| compound | space group | system | method | γ_surf [J/m²] |
|---|---|---|---|---|
| Ir2ZnSi | Fm-3m | (331) surface | r2SCAN | 1.36 |